First-principles data

formula & symmetry & case & functional & softest optical mode frequency at q = 0 (negative if unstable) [1/cm] \\
\hline
wurtzite AlN & - & -1% [11-20] uniaxial strain & MEAM (force field) & 190.3 \\
triclinic La2NiSiO6 & P-1, no. 2 & - & SevenNet-l3i5 (machine-learned potential) & 54.32 \\
cubic CsLiCrO4 & F-43m, no. 216 & +3% isotropic strain within the (111) plane & PET-MAD-S 1.6 (machine-learned potential) & 28.50 \\
orthorhombic In3Al2P5 & Imm2, no. 44 & - & GFN1-xTB (tight binding) & 50.07 \\
anti-CdI2-type Ti2O & P-3m1 & -3% biaxial strain in the (0001) plane & GFN1-xTB (tight binding) & 152.7 \\
rhombohedral CdInAlO4 & R3m, no. 160 & using the MgInAlO4 cell parameters & PBEsol+U & 54.18 \\
Al3In & Pm-3m & -1.5% biaxial strain in the (111) plane & DFT-PBE & 79.75 \\
cubic TaMo3C4 & Pm-3m, no. 221 & - & DFT-PBE & -77.37 \\
SnSi3 & P3m1 & +2.4% uniaxial strain along [1-100] & GFN1-xTB (tight binding) & 54.85 \\
SnTiS2Se2 & P3m1 & - & rVV10 & 25.02 \\
orthorhombic Ga5NP3As & Imm2, no. 44 & - & DFT-PBEsol & 65.23 \\
InGaP2 & P3m1 & +1.6% biaxial strain in the (0001) plane, other dimensions held & GFN1-xTB (tight binding) & 57.05 \\